With r2SCAN meta-GGA, we obtain for PdBaSi3 (space group I4mm) a net magnetization of 0.00 μB/atom. Calculations on LuNaO2 (space group R-3m) with r2SCAN meta-GGA yield a net magnetization of 0.00 μB/atom. With r2SCAN meta-GGA, we obtain for SnPd3H (space group Pm-3m) a net magnetization of 0.00 μB/atom. Calculations on CuLaTe2 (space group P3m1) with r²SCAN+rVV10 yield a net magnetization of 0.00 μB/atom. With r2SCAN meta-GGA, we obtain for TiNb2Ge2 (space group Cmmm) a net magnetization of 0.00 μB/atom. Calculations on Sn2In2PtNi (space group P-4m2) with r2SCAN meta-GGA yield a net magnetization of 0.00 μB/atom. Calculations on Ga11InB4O24 (space group Pm) with r2SCAN meta-GGA yield a net magnetization of 0.00 μB/atom. Calculations on Y3C3SBr (space group C2/m) with r²SCAN+rVV10 yield a net magnetization of 0.00 μB/atom. With r2SCAN meta-GGA, we obtain for CuAg2BaTe3 (space group C2/m) a net magnetization of 0.00 μB/atom. With r2SCAN meta-GGA, we obtain for AlRh4LiGe2 (space group P4/mmm) a net magnetization of 0.00 μB/atom. Calculations on WTiLi2O6 (space group Pnn2) with r2SCAN meta-GGA yield a net magnetization of 0.00 μB/atom. Calculations on Sn2K2O3 (space group R32) with r2SCAN meta-GGA yield a net magnetization of 0.00 μB/atom. With r2SCAN meta-GGA, we obtain for Hf2AlC MAX phase (space group P63/mmc) a net magnetization of 0.00 μB/atom. With r²SCAN+rVV10, we obtain for ThPCl (space group P4/nmm) a net magnetization of 0.00 μB/atom. Calculations on IrCuRb2F6 (space group Fm-3m) with r²SCAN+rVV10 yield a net magnetization of 0.00 μB/atom. With HSE06+D3, we obtain for CdIBr (space group Pmn21) a net magnetization of 0.00 μB/atom. Calculations on Pt2ZrLi (space group P4/mmm) with r2SCAN meta-GGA yield a net magnetization of 0.00 μB/atom. With r2SCAN meta-GGA, we obtain for Ir2CaLi2 (space group I4/mmm) a net magnetization of 0.29 μB/atom. With r²SCAN+rVV10, we obtain for MnSbO4 (space group I41md) a net magnetization of 0.67 μB/atom. Calculations on Li3Ge2Cl7 (space group P1) with GGA-PBEsol yield a net magnetization of 0.00 μB/atom. With r²SCAN+rVV10, we obtain for shandite-type Ni3Pb2Se2 (space group R-3m) (remark: the magnetic order is undecided) a net magnetization of 0.05 μB/atom. Calculations on Ag6MgCa (space group P4/mmm) with r2SCAN meta-GGA yield a net magnetization of 0.00 μB/atom. Calculations on SnF2 (tin(II) fluoride) (space group P4/nmm) with r²SCAN+rVV10 yield a net magnetization of 0.00 μB/atom. With GGA-PBE, we obtain for InTlCd2Pt2 (space group P-4m2) a net magnetization of 0.00 μB/atom. Calculations on Nb4C2PF2 (space group R3m) with r²SCAN+rVV10 yield a net magnetization of 0.00 μB/atom. Calculations on IrTcHf2 (space group Fm-3m) with r2SCAN meta-GGA yield a net magnetization of 0.00 μB/atom. Calculations on HoThSbO2 (space group I4mm) with r2SCAN meta-GGA (remark: 4f moments left out) yield a net magnetization of 0.00 μB/atom. Calculations on ZnLiSiPN4 (space group I-4) with r²SCAN+rVV10 yield a net magnetization of 0.00 μB/atom. Calculations on Sb2TeSe2 (space group R-3m) with r²SCAN+D4 yield a net magnetization of 0.00 μB/atom. With HSE06 hybrid DFT, we obtain for WNbLiO6 (space group R3) a net magnetization of 0.00 μB/atom. Calculations on CsBr2F (space group Pmc21) with r2SCAN meta-GGA yield a net magnetization of 0.00 μB/atom. Calculations on MoNbNaO6 (space group Pc) with r2SCAN meta-GGA yield a net magnetization of 0.00 μB/atom.